DFT results

| Crystal | Symmetry | Case | Theory | Calculated bandgap energy [eV] |
|---|---|---|---|---|
| TaZrSi2 | R-3m | (0001) in-plane biaxial strain of -2% | GGA-PBEsol | 0.00 |
| GeSiO4 | Cmmm | -1% uniaxial strain parallel to [100] | GW (G₀W₀@PBE) | 5.12 |
| Sr2Cd4TlIn | R-3m | - | GGA-PBE | 0.00 |
| Cd4SSeTe2 | P3m1 | +1% uniaxial strain parallel to [0001] | revPBE | 0.25 |
| Al4P3As | Amm2 | - | optB88-vdW | 1.47 |
| NaLiCu2O2 | Immm | - | HSEsol | 2.50 |
| TiCrAlC | P3m1 | -3% uniaxial strain along [0001] | GGA-PBEsol | 0.00 |
| TaNb4N5 | C2/m | - | GGA-PBEsol | 0.00 |
| BaTi2ZrO6 | R32 | at 6 gigapascals | r²SCAN | 0.00 |
| Ga6AlSb7 | Imm2 | (001) in-plane biaxial strain of +0.5% | r²SCAN | 0.50 |
| GeSi2 | Imm2 | - | GGA-PBEsol | 0.44 |
| Na2SbNbO6 | R-3 | - | HSE06@PBE | 4.59 |